{"formula": "Pd₅Ag₂Bi", "sg": "C2/m", "case": "neutral Pd on the Bi site, supercell of 32 atoms", "xc": "DFT (r2SCAN)", "mean outward shift of the defect site's first shell of neighbours [Å]": -0.050, "largest shift of a host atom [Å]": 0.085}
{"formula": "Ca₂Pt₄Zn₃Ga", "sg": "P-4m2", "case": "neutral Pt monovacancy (site 2 of 3), supercell of 30 atoms", "xc": "DFT (r2SCAN)", "mean outward shift of the defect site's first shell of neighbours [Å]": -0.202, "largest shift of a host atom [Å]": 0.208}